Compound; System; Functional; Remark; Mean O 1s binding energy shift in the initial-state approximation, relative to the same atoms without the defect [eV]
amorphous phase of InGaZnO4 (270 K/ps quench); "13 non-hydroxyl O atoms (those within 4 Å of the defect) at interstitial H (charge +1; as a hydroxyl; nearest metals Zn at 2.4 Å, In at 2.6 Å, Ga at 2.6 Å, In at 2.8 Å and In at 2.9 Å)"; DFT (r2SCAN); "not checked against measurements; a learned potential made the glass; without the cell's charged background, about 0.2 eV higher per unit of positive charge"; 0.12